DFT results

We ran DFT-HSE06 on Fe replacing Al (FeAl) in α-alumina (charge -2, spin 3/2, about C3 symmetry, nucleus: O with 3 Al at 1.78 to 1.89 Å and 1 Fe at 2.29 Å, 2.29 Å from the atom with the most spin, mean of 3 alike) and found that its net p-electron spin within the atom's projector augmented-wave sphere is 0.016 electrons.
We ran r2SCAN+rVV10//rev-vdW-DF2 on the reaction Mo(CH2CHCH2)* + H* → Mo* + CH3CHCH2* on Mo(111) (remark: this method puts whole depositions too far uphill) and found that its energy change of the surface reaction, each species adsorbed on its own is 0.70 eV.